Simulation summary

According to PBEsol, Cs2SnClBr5 (I4mm, no. 107) has a volume of 34.4 Å³ per atom.